Within harmonic transition-state theory on r2SCAN+rVV10//rev-vdW-DF2, the reaction MoO2Cl2* + BH2* → MoO2Cl* + BH2Cl* on Mo(111) (remark: the same calculation in rev-vdW-DF2 missed its lab check on barriers; the saddle has no imaginary mode on a rigid slab; the barrier may be too low, as DFT didn't follow the whole path; the saddle is mainly another motion than the bond's breaking) is found to have a base-10 logarithm of the per-site forward rate constant in s⁻¹ at 200 °C and unit coverages of -5.2, a base-10 logarithm of the per-site forward rate constant in s⁻¹ at 300 °C and unit coverages of -2.0, a base-10 logarithm of the per-site forward rate constant in s⁻¹ at 400 °C and unit coverages of 0.3 and a log10 of the reverse rate coefficient in s⁻¹ per surface site at 300 °C, for unit coverages of the reacting species of 3.2.
Within r2SCAN, TiCuGe (Pnma, No. 62) (structure optimized with r2SCAN, axes chosen so that c > a > b) is found to have a specific Sharvin conductance, (111) plane of 0.363 ×10¹⁵ S/m².
the gas-phase ion-pair formation e⁻ + Si(NH2)(OMe) → Si(OMe)⁺ + NH2⁻ + e⁻ was studied in CCSD(T)//ωB97X-D3(BJ) (remark: not checked against measurements), where its minimum energy thermochemically required for the reaction at 0 K equals 9.93 eV.
An In atom (bonded to 6 O; to 5 O without the defect; 3.80 Å from the defect) at interstitial H (charge -1; as H on metal; nearest metals In at 1.7 Å, In at 2.1 Å, Zn at 2.5 Å, In at 3.2 Å and In at 3.4 Å) in amorphous In-Ga-Zn oxide (In:Ga:Zn = 2:1:1) was studied in r2SCAN (remark: not checked against measurements; a learned potential made the glass; usually not the lowest form at this charge; includes a lasting rearrangement of the glass; without the cell's charged background, about 0.2 eV higher per unit of positive charge; with the core hole its sign may differ), where its initial-state contribution to the In 1s binding energy shift from the average over In atoms in the defect-free film equals -0.50 eV and its In 1s binding energy shift in the initial-state approximation, relative to the same atom without the defect equals -0.19 eV.
interstitial O at the Σ5 (310)[001] symmetric tilt grain boundary in fluorite CoSi2 (areal solute density 1/0.89 nm⁻²) was studied in r2SCAN (remark: not checked against measurements; the host has moments that may be an artifact; the fracture surfaces are metastable), where its Rice-Wang change in work of separation per solute atom, solute at its most stable site on either fracture surface (negative if embrittling) equals -1.20 eV, its change in work of separation per unit area (solute at its most stable site on either fracture surface) equals -0.22 J/m² and its surface segregation energy from an interstitial site in bulk CoSi2, solute at its most stable site on either fracture surface (negative if bound) equals -2.70 eV.
Within LAK on r2SCAN geometries, a Ga atom (bonded to 5 O at 1.87 to 2.08 Å) in amorphous multicomponent oxide with In, Ga and Zn cations in a mole ratio of 2:2:1 (melt-quench model no. 1, without defects) (remark: such values missed their lab check; a learned potential made the glass) is found to have a gallium-71 quadrupolar coupling C_Q of 12.2 MHz.
Within r2SCAN-D4//ωB97X-D3(BJ), an intermediate of the gas-phase ligand exchange TiBr4 + BH3 → TiHBr3 + BH2Br (singlet, with both the old and the new bonds) (remark: not checked against measurements) is found to have a H − H(separated reactants) at 298 K of -66.5 kJ/mol.
An O atom (of a hydroxyl; neighbours Ga at 1.90 Å (which has 4 O), Ga at 2.03 Å (5 O); H at 0.978 Å; 0.98 Å from the defect) at interstitial H (charge +1; as a hydroxyl; nearest metals Ga at 2.3 Å, Ga at 2.4 Å, In at 2.6 Å, Ga at 3.0 Å and Ga at 3.0 Å) in melt-quenched amorphous InGaZnO4 (quench rate 3 K/ps) (broadening = 1 eV, energy calibrated to expt. ZnO peak) was studied in r2SCAN with a full core hole (remark: such values missed their lab check; a learned potential made the glass), where its X-ray absorption onset E_onset at the O K edge (0.25 Mb criterion) equals 533.84 eV, its intensity-weighted mean energy of the O K-edge absorption (528–548 eV) equals 539.66 eV, its photon energy of the 1st of 2 absorption maxima at the oxygen K edge equals 535.8 eV and its photon energy of O K-edge absorption peak 2 of 2 equals 539.5 eV.
Within r2SCAN+rVV10//rev-vdW-DF2, the reaction Al(C2H5)3I* + Cu* → Al(C2H5)2I* + Cu(C2H5)* on Al-terminated θ-CuAl2(001) (remark: the same calculation in rev-vdW-DF2 missed its lab check; the surface itself rearranges; the saddle is only one stage's, and another may be higher; DFT didn't follow the whole path; further bonds break past the saddle) is found to have an activation barrier from reactants adsorbed at infinite separation of 0.87 eV.
the aqueous cleavage of the Hf-O bond of Hf(OH)3-OY(OH)2(H2O) (a cluster model of doped or mixed HfO2) by acid hydrolysis with H3O⁺ (3 additional explicit water molecules, 1 M etchant, hydrolysis) was studied in ωB97M-V/SMD//B3LYP-D4 (remark: this method missed its lab check; the metal has fewer neighbors than in many solids, so may react far more easily than its film; the metal may hold too few waters; ωB97M-V's barriers on metals are below measured ones; forms with a further bridge, which can be much lower, were left out), where its maximum Gibbs energy rise from the reactants or any minimum to a later transition state at 25 °C equals 39.5 kJ/mol and its decadic logarithm of the Eyring–Polanyi rate per bond in s⁻¹ at 25 °C with etchant at 1 mol dm⁻³ equals 5.9.
Tetrakis(dimethylamido)hafnium adsorbed on a full inhibitor layer of chlorotrimethylsilane (bound by SiMe3Cl → SiC3H8Cl* + ½ H2; 1.9 per nm²), less one molecule per cell, on bare Ru(0001) (1.57 nm² cell) was studied in r2SCAN+rVV10 (remark: the inhibitors move aside, over an unknown barrier; the reference layer relaxed to a lower form), where its nearest-neighbour distance from the molecule's Hf to surface Ru equals 2.84 angstrom, its z-position of the precursor Hf relative to the top heavy atom of the undisturbed layer equals -0.9 angstrom and its net QTAIM (Bader) charge of the adsorbed species equals 0.08 e.
Within transition-state theory on rev-vdW-DF2//r2SCAN+rVV10, bis(acetylacetonato)dicarbonylruthenium adsorbed on amorphous MoO3, OH coverage 4.1 nm⁻² (native MoOx model) (1.46 nm² supercell) (remark: not checked against measurements; one patch of a glass that a learned potential made) is found to have an activation energy for molecular desorption from the Arrhenius equation at 250 °C of 0.97 eV, a log10(k_des/s⁻¹) for molecular desorption at 150 °C of 8.2, a log10(k_des/s⁻¹) for molecular desorption at 250 °C of 10.5, a log10(k_des/s⁻¹) for molecular desorption at 350 °C of 12.0 and a log10(k_des/s⁻¹) for molecular desorption at 450 °C of 13.0.
the formation of Al(N(CH3)2)3F* and RhF5* from Al(N(CH3)2)3* and RhF6* on the Al/Rh termination of RhAl(110) was studied in harmonic transition-state theory on r2SCAN+rVV10//rev-vdW-DF2 (remark: the same calculation in rev-vdW-DF2 missed its lab check on barriers; the path may rise further; only an estimate, as no saddle converged; further bonds break past the saddle), where its log10 of the reverse rate coefficient in s⁻¹ per surface site at 300 °C, for unit coverages of the reacting species equals -21.7.
Within PBEsol in Quantum ESPRESSO on r2SCAN+rVV10 geometries, an orthorhombic (Pca2_1) Hf0.5Zr0.5O2(001) ferroelectric capacitor with W-terminated WN(0001) electrodes at zero bias (film thickness 8 cation planes, chemically ordered alloy, NiAs-structured WN strained in-plane to match the film, atomically sharp interfaces, single-domain state, P measured from cubic fluorite) (remark: the same calculation in HSE06 missed its lab check; the electrode is strained by up to 7.2%) is found to have an n-type SBH (polarization away from the interface) of 1.87 eV, a φBn at the interface where P points from the film into the electrode of 1.81 eV, a p-type Schottky barrier with polarisation pointing away from the interface of 2.20 eV and a hole Schottky barrier height with polarization pointing toward the interface of 2.26 eV.
the gas-phase dissociation TaCl3(OMe)⁻ → TaCl2(OMe)⁻ + Cl was studied in ωB97M-V//ωB97X-D3(BJ) (remark: not checked against measurements; spin-contaminated), where its dissociation energy at 0 K equals 5.10 eV.
W migration by the interstitial mechanism in HfZrO4 (Pc) (an ordered alloy, path: the lowest for long-range travel along one line, charge +2) was studied in HSE06 (remark: a rival form or path lies close; not checked against measurements), where its lowest eigenvalue of the saddle-point elastic dipole tensor relative to the orientation-averaged ground state (positive for lattice expansion) equals -26.2 eV, its intermediate principal value of the saddle-point elastic dipole tensor relative to the orientation-averaged ground state (positive = expansive) equals 0.9 eV and its max. principal value of the migration dipole tensor, transition state minus orientational average of the ground state (> 0 for expansion) equals 10.9 eV.